Computed values

crystal; space group; system; theory; enthalpy of formation [eV atom⁻¹]
NaTaW3O12; R-3c; -; hybrid DFT (HSE06); -2.29
Mg2TiIr2; I4/mmm; -; DFT (r2SCAN); -0.71
CuZnGeO4; C2221, no. 20; -; hybrid DFT (HSE06); -1.39
Bi3AsTe3; Pm; -; r2SCAN+rVV10; -0.13
Nb8SnC6As4; P2/m, no. 10; -; DFT (r2SCAN); -0.48
LiB18N18; P-3m1, no. 164; spin-paired calculation; r2SCAN+D4; -1.34
Au3Ti8N6; R-3m, no. 166; -; DFT (r2SCAN); -1.51
Y3ZrTiPt3; P-31m, no. 162; -; DFT (r2SCAN); -1.00
Cs2CuAu2; Cmce, no. 64; -; r2SCAN+rVV10; -0.10
LiCuP6O16; P1, no. 1; -; r2SCAN+rVV10; -2.11
Cs3Pd4Sn2; Fmm2, no. 42; -; r2SCAN+rVV10; -0.34
Mn8Ge2B3; Pmmn, no. 59; -; DFT (r2SCAN); -0.26